Simulation summary

thermal ALD of MoSi2 on Mo/Si-terminated tetragonal MoSi2(110) from Mo((CH3)3CN)2(N(CH3)2)2, then Si3H8 (doses: 10 Pa for 2 s then 100 Pa for 10 s, with 5 s purges) was studied in a mean-field microkinetic model on rev-vdW-DF2 (worse than guessing on published processes) (remark: this model missed its lab check; growth from the precursor alone may be false; the model has no sink for the precursor's carbon, so any that stays limits growth; saturation is unsure, as dense layers rebuild the surface; no growth of MoSi2, with solid Si3N4 favoured; that may be false, as this functional puts deposition too far uphill), where its net per-cycle Mo growth at 100 °C equals 0.00 atoms/nm² and its net per-cycle Si growth at 100 °C equals 0.0096 atoms/nm². thermal ALD of Mo on Mo(110) from MoH2Cp2, then NH3, then H2 (doses: 10 Pa for 2 s then 100 Pa for 10 s then 100 Pa for 10 s, with 5 s purges) was studied in a mean-field microkinetic model on RPBE//rev-vdW-DF2 (worse than guessing on published processes) (remark: this model missed its lab check; the precursor already loosens a ligand as it lands; the model has no sink for the precursor's carbon, so any that stays limits growth; no growth of Mo, with solid C favoured; that may be false, as this functional puts deposition too far uphill), where its net per-cycle Mo growth at 300 °C equals 0.0061 atoms/nm² and its net per-cycle Mo growth at 400 °C equals 0.069 atoms/nm².